First-principles data

Q: What does r2SCAN ΔSCF on r2SCAN+rVV10 geometries give for a C atom (bonded to 3 H and C; one of 2 alike) of intact adsorbed Hf(MeCp)2Me(OMe) on hydroxylated monoclinic HfO2(-111), with 2.3 terminal OH and 2.3 bridging OH per nm² (coverage 0.76 per nm²) (remark: not checked against measurements)?
A: The core-level C 1s binding-energy shift (relative to C bonded to 3 H and C in gaseous Hf(MeCp)2Me(OMe)) is -0.65 eV, the initial-state part of the C 1s shift (relative to C bonded to 3 H and C in gaseous Hf(MeCp)2Me(OMe)) is 0.45 eV and the final-state (screening) part of the C 1s shift (relative to C bonded to 3 H and C in gaseous Hf(MeCp)2Me(OMe)) is -1.10 eV.

Q: What does PBEsol ΔSCF on r2SCAN+rVV10 geometries give for a C atom (in C2H6FSi; bonded to 3 H and Si; one of 2 alike) of reacted SiMe3F (split into C2H6FSi (on Ru) and CH3 (on Ru)) on bare Ru(0001) (coverage 0.99 per nm²) (remark: not checked against measurements; other products may be lower)?
A: The core-level C 1s binding-energy shift (relative to C bonded to 3 H and Si in gaseous SiMe3F, after adding the adsorbate-free surface's work function) is -1.29 eV.

Task: estimate the PBEsol ΔSCF on r2SCAN+rVV10 geometries result for a C atom (in a molecule with no bond to the surface; bonded to 2 H, N and C; one of 2 alike) of intact adsorbed trimethyl(pyrrolidino)silane on OH-terminated amorphous SiO₂ (4.1 OH nm⁻²) (coverage 0.69 per nm²) (remark: not checked against measurements; one small patch, and a learned potential made the glass; the surface is metastable, as it has a lower form; at best metastable, as a reacted form is lower).
Answer: core-level C 1s binding-energy shift (relative to C bonded to 2 H, N and C in gaseous SiMe3(NC4H8)) 0.00 eV

Task: estimate the PBEsol ΔSCF on r2SCAN+rVV10 geometries result for a C atom (bonded to O and Ru, and to 3 Mo of the surface) of intact adsorbed RuCpEt(CO)2 on bare Mo(110) slab (coverage 0.89 per nm²) (remark: not checked against measurements).
Answer: core-level C 1s binding-energy shift (relative to C bonded to O and Ru in gaseous RuCpEt(CO)2, after adding the adsorbate-free surface's work function) -3.00 eV

Task: estimate the r2SCAN ΔSCF on r2SCAN+rVV10 geometries result for a C atom (in C2H5; bonded to 3 H and C) of reacted ZnEt2 (split into C2H5Zn (on N and Si) and C2H5 (on Si)) on clean β-Si₃N₄(0001) surface (coverage 0.67 per nm²) (remark: not checked against measurements; the surface is metastable, as it has a lower form; other products may be lower).
Answer: core-level C 1s binding-energy shift (relative to C bonded to 3 H and C in gaseous ZnEt2) -0.59 eV, initial-state part of the C 1s shift (relative to C bonded to 3 H and C in gaseous ZnEt2) 0.55 eV and final-state (screening) part of the C 1s shift (relative to C bonded to 3 H and C in gaseous ZnEt2) -1.14 eV

Task: estimate the PBEsol ΔSCF on r2SCAN+rVV10 geometries result for a C atom (bonded to 3 H and Si; C-Si 1.86 Å; one of 3 alike) of intact adsorbed SiMe4 on Ir(111)-(2×2) with 0.25 ML of O in fcc sites (coverage 0.98 per nm²) (remark: not checked against measurements; the hole is probably overscreened in this small cell).
Answer: core-level C 1s binding-energy shift (relative to C bonded to 3 H and Si in gaseous SiMe4, after adding the adsorbate-free surface's work function) -0.51 eV

Task: estimate the HSE06 ΔSCF on r2SCAN+rVV10 geometries result for a C atom (bonded to 2 H, O and C) of intact adsorbed SiMe3(OEt) on OH-terminated amorphous Al₂O₃ (7.2 OH nm⁻²) (coverage 0.90 per nm²) (remark: not checked against measurements; one small patch, and a learned potential made the glass; the surface is metastable, as it has a lower form).
Answer: core-level C 1s binding-energy shift (relative to C bonded to 2 H, O and C in gaseous SiMe3(OEt)) 0.34 eV

Q: What does r2SCAN ΔSCF on r2SCAN+rVV10 geometries give for a C atom (in C5H9O2; bonded to 3 H and C; one of 3 alike) of reacted tBuCOOH (split into C5H9O2 (on Ti) and H (on Ti)) on clean (100) surface of TiN (coverage 0.86 per nm²) (remark: not checked against measurements; other products may be lower; the hole is probably overscreened in this small cell; a charge-transfer final state, so the main line may lie higher)?
A: The core-level C 1s binding-energy shift (relative to C bonded to 3 H and C in gaseous tBuCOOH, after adding the adsorbate-free surface's work function) is -1.92 eV and the final-state (screening) part of the C 1s shift (relative to C bonded to 3 H and C in gaseous tBuCOOH, after adding the adsorbate-free surface's work function) is -1.24 eV.

Task: estimate the PBEsol ΔSCF on r2SCAN geometries result for an As_C center in C (carbon) in Fd3̄m (charge +1, atom: C with 3 C at 1.52 Å and 1 As at 1.77 Å, 1.8 Å from the defect) (remark: such values missed their lab check).
Answer: core-level C 1s binding-energy shift (relative to the perfect crystal) 0.77 eV

Task: estimate the r2SCAN ΔSCF on r2SCAN+rVV10 geometries result for a C atom (in C2F3O; bonded to O and C, and to Si and Ni of the surface) of reacted CF3COOH (split into OH (on Si) and C2F3O (on Ni and Si)) on bare NiSi(010), in the setting Pnma, whose b is the shortest axis (coverage 0.89 per nm²) (remark: not checked against measurements; the thin slab distorts; the surface is metastable, as it has a lower form; other products may be lower).
Answer: core-level C 1s binding-energy shift (relative to C bonded to 2 O and C in gaseous CF3COOH, after adding the adsorbate-free surface's work function) -7.27 eV, initial-state part of the C 1s shift (relative to C bonded to 2 O and C in gaseous CF3COOH, after adding the adsorbate-free surface's work function) -2.55 eV and final-state (screening) part of the C 1s shift (relative to C bonded to 2 O and C in gaseous CF3COOH, after adding the adsorbate-free surface's work function) -4.72 eV

Task: estimate the r2SCAN ΔSCF on r2SCAN+rVV10 geometries result for a C atom (bonded to 3 H and In, and to Ru of the surface; one of 2 alike) of intact adsorbed InMe3 on bare RuAl(110) (coverage 1.00 per nm²) (remark: not checked against measurements; at best metastable, as a reacted form is lower).
Answer: core-level C 1s binding-energy shift (relative to C bonded to 3 H and In in gaseous InMe3, after adding the adsorbate-free surface's work function) -1.31 eV, initial-state part of the C 1s shift (relative to C bonded to 3 H and In in gaseous InMe3, after adding the adsorbate-free surface's work function) 1.35 eV and final-state (screening) part of the C 1s shift (relative to C bonded to 3 H and In in gaseous InMe3, after adding the adsorbate-free surface's work function) -2.66 eV

Task: estimate the r2SCAN ΔSCF on r2SCAN+rVV10 geometries result for a C atom (in CH3; bonded to 3 H, and to Al and 2 Ni of the surface) of reacted ZnMe2 (split into CH3Zn (on Al and Ni) and CH3 (on Al and Ni)) on clean (110) surface of NiAl (coverage 1.08 per nm²) (remark: not checked against measurements; other products may be lower).
Answer: core-level C 1s binding-energy shift (relative to C bonded to 3 H and Zn in gaseous ZnMe2, after adding the adsorbate-free surface's work function) -0.70 eV, initial-state part of the C 1s shift (relative to C bonded to 3 H and Zn in gaseous ZnMe2, after adding the adsorbate-free surface's work function) 2.36 eV and final-state (screening) part of the C 1s shift (relative to C bonded to 3 H and Zn in gaseous ZnMe2, after adding the adsorbate-free surface's work function) -3.06 eV

Task: estimate the PBEsol ΔSCF on r2SCAN+rVV10 geometries result for a C atom (in C3H9Si; bonded to 3 H and Si; one of 3 alike) of the adsorbed product of the step O-H* + SiMe3(NMe2) → O-SiMe3* + HNMe2 on hydroxylated anatase TiO2(001), with 4.7 terminal OH per nm² (coverage 0.78 per nm²) (remark: not checked against measurements; the real surface's full reconstruction is left out; the product may have lower forms).
Answer: core-level C 1s binding-energy shift (relative to C bonded to 3 H and Si in gaseous SiMe3(NMe2)) -0.56 eV

Q: What does HSE06 ΔSCF give for a C atom (bonded to 4 Si at 1.85 to 2.12 Å; 3.0 Å from the defect's centre; 5.2 Å into the 4H-SiC from the interface) at a C vacancy (charge -2; 3.8 Å into the 4H-SiC from the interface) in a stack of SiO₂/4H-SiC(112̄0) (remark: atoms' shifts narrowly missed their lab check; one small model of the interface)?
A: The core-level C 1s binding-energy shift (relative to the mean line inside the 4H-SiC without the defect) is -1.36 eV.